Simulation summary

We ran r²SCAN on ScAl2Ga6 (P6/mmm) (remark: doubtful: the k-mesh, or the interpolation on it, may be too coarse) and found that its density of states within about 0.2 eV of the Fermi energy is 0.360 states/eV per atom.

When ordered SrRhGe0.5Si0.5 (P4mm) ((001)-plane biaxial strain: -3%, cell clamped out of plane) is calculated with PBEsol, the density of states within about 0.2 eV of the Fermi energy is 0.521 states/eV per atom and the ⟨σ∥⟩ (tension positive) is -5.894 GPa.

When Cd5S3SeTe (R3m) (at 8 GPa) is calculated with r²SCAN, the density of states within about 0.2 eV of the Fermi energy is 0.101 states/eV per atom.

When CaRu2BSi2 (P4/mmm) is calculated with LDA, the density of states within about 0.2 eV of the Fermi energy is 0.337 states/eV per atom.

We ran rSCAN on AgCrZr2 (P4/mmm) ((001) in-plane biaxial strain of -2%) and found that its density of states within about 0.2 eV of the Fermi energy is 0.944 states/eV per atom and its Fermi-surface average of vF is 3.185 10⁵ m/s.

When rutile-type tungsten dioxide (at a pressure of 4.5 GPa) is calculated with LDA, the density of states within about 0.2 eV of the Fermi energy is 0.269 states/eV per atom.

We ran BLYP on LaOs2Hg2C (P4/mmm) (on the lattice of LaOs2Zn2C) and found that its density of states within about 0.2 eV of the Fermi energy is 0.477 states/eV per atom.

We ran LDA on GaIr2YCa (Imm2) and found that its density of states within about 0.2 eV of the Fermi energy is 0.543 states/eV per atom.